GaTe, sheet / HSE06@PBE / ionization potential (IP) 5.7 eV
WCrO6, sheet / DFT-PBE (remark: doubtful) / ionization potential (IP) 8.9 eV
WMoS4, sheet, on the lattice of WMoSe4 / PBE0@PBE / ionization potential (IP) 6.1 eV
InGaS2, sheet / HSE06@PBE (remark: doubtful) / ionization potential (IP) 6.7 eV
GaN, sheet / DFT (LDA) / ionization potential (IP) 5.6 eV
H2MnO2, sheet, +2% biaxial strain in its plane / PW91 / ionization potential (IP) 2.3 eV
Ga2SeS, sheet, -0.5% biaxial strain in its plane / DFT (LDA) (remark: doubtful) / ionization potential (IP) 6.3 eV
BiSb3Te6, sheet / SCAN / ionization potential (IP) 5.1 eV
InS, sheet / PBEsol+D3(BJ) / ionization potential (IP) 6.5 eV
ScSbTe2Se, sheet / r²SCAN+D3(BJ)-ATM (remark: doubtful) / ionization potential (IP) 5.9 eV
Zr2SnPtSe8, sheet, +1.6% uniaxial strain along a shortest lattice vector, other dimensions held / DFT (LDA) / ionization potential (IP) 5.7 eV
HfSe2, sheet / DFT-PBEsol / ionization potential (IP) 5.5 eV
ZrSn3S8, sheet / DFT (r2SCAN) / ionization potential (IP) 7.0 eV
BiSbSeTe2, sheet, +1% biaxial strain in its plane / rVV10 (remark: doubtful) / ionization potential (IP) 5.5 eV
Mg2SnSe6O, sheet / DFT-PBE (remark: doubtful) / ionization potential (IP) 6.1 eV
W2Mo2S5Se3, sheet / rSCAN (remark: doubtful) / ionization potential (IP) 5.7 eV